At the RPBE//rev-vdW-DF2 level, adsorbed AlH₃ on Al-terminated Al₃Ta(110) (remark: the same calculation in rev-vdW-DF2 missed its lab check) shows an adsorption energy (negative if bound) of -1.78 eV and a formation energy (against Al(s) and H2(g)) of -0.48 eV.